Formula; Space group; Case; Theory; Lowest optical phonon at the zone centre (negative if imaginary) [cm⁻¹]
tantalum disulfide (TaS₂); -; 2D sheet, biaxially strained in plane by -1.6%; PBE; 224.6
GeSb2SeTe3; Imm2; -; PET-OMat-S (machine-learned potential); -101.7